hydroxylated (001) face of monoclinic-phase HfO2 with bridge-bonded OH at an areal density of 7.6 nm⁻², band of the O-H stretch of hydrogen-bonded OH bonded to two Hf (the lower in wavenumber of 2 such; one mode per cell) at the reacting site after the step O-H* + SiMe3(NMe2) → O-SiMe3* + HNMe2, cell area 1.1 nm² by rev-vdW-DF2 (remark: such values missed their lab check in r2SCAN+rVV10; the product may have lower forms) => harmonic vibrational frequency 3066 1/cm